formula; symmetry; case; functional; remark; NQCC of ¹¹⁵In [MHz]; asymmetry parameter of the electric-field-gradient (EFG) tensor; Voronoi spin population of the atom [electrons]; PAW-sphere s spin population of the atom [electrons]; Np↑ − Np↓ in the atom's PAW sphere [electrons]; Nd↑ − Nd↓ in the atom's PAW sphere [electrons]
bixbyite indium oxide; Ia-3; substitutional cadmium on the indium site, charge +1, spin 1, on the In site with 6 O at a mean 2.19 Å, about C2 symmetry, nucleus: In with 6 O at 2.13 to 2.22 Å, 4.33 Å from the atom with the most spin, mean of 2 alike; HSE06 hybrid DFT; a lower, rearranged state exists; -109; 0.71; -0.001; -0.002; -0.001; 0.002